DD-r²SCAN gives Sn replacing Si (Sn_Si) in sinoite (disilicon dinitride oxide) (in its lowest form at each charge) (remark: a doubtful state; not checked against measurements) a lowest eigenvalue of the elastic dipole tensor in charge state -2, with the Fermi level at the VBM (positive for lattice expansion) of 9.4 eV, an elastic dipole tensor, middle principal component, q = -2, EF at VBM, positive if the defect expands the lattice of 17.8 eV and a maximum eigenvalue of the elastic dipole tensor Pij for q = -2 and EF = E_VBM (positive = expansive) of 23.0 eV.